Computed values

baddeleyite-type HfO<sub>2</sub>, silicon on the hafnium site paired with the copper interstitial, lowest-energy configuration for each charge state by DFT-r2SCAN (remark: not checked against measurements) → transition level above valence band (+3/+2) 0.34 eV, pressure coefficient of the transition level's height above the valence band (+3/+2) -13 meV/GPa, pressure coefficient of the transition level's depth below the conduction band (+3/+2) 19 meV/GPa